Simulation summary

At the PBEsol level, CdHgZnSe3 [Imm2] shows a heat of formation of -0.46 eV atom⁻¹.